Calculated properties

compound & symmetry & system & functional & remark & result \\
\hline
K2NaCrF6 & Fm-3m & (110) surface, 8.8 Å film & hybrid DFT (HSE06) & - & highest spin magnetic moment among all atomic sites 2.573 μ_B \\
MgZr3C2 & P63/mmc & neutral Mg vacancy, 36-atom cell & DFT (r2SCAN) & - & average outward relaxation of the first-neighbor shell around the defect 0.002 Å; largest displacement magnitude among host-lattice atoms 0.033 Å \\
In₃CuRh₂La₃ & P6̄2m & - & PET-OMAD-S (machine-learned potential) & - & bulk modulus K 76 GPa \\
CoTeMoO₆ & P2₁2₁2 & ultrathin sheet, 2-layer & r²SCAN+rVV10 & not the ground state & cleaving energy 0.56 J m⁻² \\
W₂Nb₂S₇Se & P1 & Te_S defect (site 6 of 7), 1 out of 28 & HSE06+D3(BJ) & - & DOS near EF (about ±0.4 eV) 0.336 states/eV per atom \\
ordered Ta₀.₅Nb₀.₅Mo₅ & C2/m & - & r²SCAN+SOC & - & DOS near EF (about ±0.4 eV) 0.518 states/eV per atom; ΔE_mix vs. P3̄m1 TaMo₅ and P3̄m1 NbMo₅ 0.092 meV per atom \\
Ga₉Zn₂Ca₃ & C2/m & In_Ga defect (12-fold site), 1 out of 18 & PET-OMat-S (machine-learned potential) & - & substitution energy 0.04 eV \\
Fe₂K₆O₅ & Cm & H_O defect (site 2 of 3), 1 out of 10 & DFT (PBEsol) & - & calculated maximum gap around the Fermi energy 0.534 eV; calculated HOMO-LUMO energy gap ΔEHL 0.534 eV \\
BeO (beryllium monoxide) & P4₂/mnm & Rh_Be defect, 1 out of 16 & MS0 & doubtful: it includes the strain energy of another functional's geometry & substitution energy 8.93 eV \\
Sn₄Cu₆Ag₅Ni & Pm & Ag_Cu⁰ defect (next to 2 Ag, 4 Cu, 2 Ni and 4 Sn), 32-atom cell, chemical potentials of the pure elements & PET-OMat-S (machine-learned potential) & - & defect formation energy 0.20 eV \\
AlB₂PAs₂ & Imm2 & - & GW (G0W0 from PBEsol) & - & calculated energy gap 1.17 eV \\
MoTa₃AsP₃ & Amm2 & Asᵢ⁰ defect, 24-atom host supercell & HISS & doubtful: the average over energy may be far from the value at the Fermi level itself, and can even change the other way & DOS near EF (about ±0.4 eV) 0.286 states/eV per atom \\
Al₄CuAg₂ (010) & Imm2 & film 9.6 angstroms in thickness & DFT (r2SCAN) & - & average nearest-neighbor distance 2.647 Å; vertical distance between the film's topmost and bottommost nuclei 8.297 Å; closest atom–atom distance 2.532 Å \\
ordered MnP₀.₂₅As₀.₇₅ & Pm & - & hybrid DFT (HSE06) & - & magnetic moment 1.41 Bohr magnetons per atom \\
CrP₂ (chromium diphosphide) & C2/m & (100) facet, film 14.1 angstroms in thickness & hybrid DFT (HSE06) & - & work function Φ 4.62 eV \\
ScAgTe2 & R3m & neutral Sc-on-Ag antisite, 28-atom cell, from the pure elements & DFT (LDA) & doubtful: it includes the strain energy of another functional's geometry & defect formation energy -1.08 eV \\
SnNiTiS₃ & P2₁/m & ultrathin sheet, 1-layer-thick film & r²SCAN+rVV10 & - & cleaving energy 0.65 J m⁻² \\
hexagonal RuScSi & - & - & PET-OMat-S (machine-learned potential) & - & E_f -0.88 eV per atom \\
IrV₈ (110) & I4/mmm & film 12.6 angstroms in thickness & SevenNet-l3i5 (machine-learned potential) & - & specific surface energy 2.39 J m⁻² \\
Ga₄Ir₂Sc₃ & C2/m & - & DFT (r2SCAN) & - & lattice parameter along the a axis 9.890 Å; length of lattice vector b 4.404 Å; c-axis lattice parameter 8.050 Å; mass per unit volume 8.653 g/cc; average nearest-neighbor distance 2.616 Å; lattice parameter β (conventional cell) 119.1 degrees \\
CuZrSi₂ & P4/nmm & Au_Cu defect, 1 out of 8 & DFT (r2SCAN) & - & DOS near EF (about ±0.4 eV) 0.348 states/eV per atom \\
ordered Al₀.₇₅Ga₀.₂₅B₂ & Fmmm & - & DFT (PBEsol) & - & DOS near EF (about ±0.4 eV) 0.133 states/eV per atom; ΔE_mix vs. P6/mmm AlB₂ and P6/mmm GaB₂ 11.59 meV per atom \\
Ba₂GeSe₄ & P2₁/m & - & ωB97X & - & calculated maximum gap around the Fermi energy 7.221 eV; calculated HOMO-LUMO energy gap ΔEHL 7.221 eV \\
WLuBa₂O₆ (110) & Fm3̄m & film 8.8 angstroms in thickness & DFT (r2SCAN) & - & DOS near EF (about ±0.2 eV) 0.389 states/eV per atom \\